Simulation summary

* MoSi$_{2}$, [1$\bar{1}$0] step on the (110) surface, single-layer step on vicinal C11b (3 3 $\bar{2}$), unreconstructed, L$_{terrace}$ = 11.7 Å, PBEsol third-lowest-energy termination at midpoint chemical potentials, least-coordinated Mo with CN 5, deficit of 1 Si atom per step period relative to stoichiometry: RPBE on rescaled PBEsol geometries (remark: the same calculation in r2SCAN+rVV10 missed its lab check) formation energy per step period at the center of the chemical potential range bounded by the pure elements 1181 meV, step energy per unit length at chemical potentials midway between the pure-element limits 258.7 meV/Å, ledge energy per edge period in equilibrium with a pure molybdenum reservoir 832 meV, ledge energy per edge period in equilibrium with a pure silicon reservoir 1531 meV
* Co (P6$_{3}$/mmc, No. 194), [1$\bar{2}$10]-oriented step edge, as found on vicinal surfaces inclined toward (10$\bar{1}$0), on the (10$\bar{1}$1) face, monolayer-high step on the unreconstructed (30$\bar{3}$2) vicinal surface, 12.5 Å wide terraces with closely spaced top two planes, PBEsol minimum-energy edge termination with 8-fold coordinated Co as its least coordinated atom: LDA on rescaled PBEsol geometries (remark: the same calculation in r2SCAN+rVV10 missed its lab check; depends on the convention for the terraces' area, here their perpendicular projection) step formation energy E$_{step}$ per unit cell along the step 120 meV, step line energy 49.5 meV/Å
* Pt (Fm$\bar{3}$m, No. 225), [010] step on the (100) surface, vicinal model: unreconstructed (501), single-height steps, terrace width = 9.8 Å: r2SCAN+rVV10 on rescaled PBEsol geometries (remark: this method missed its lab check) step formation energy E$_{step}$ per unit cell along the step 217 meV, step line energy 55.2 meV/Å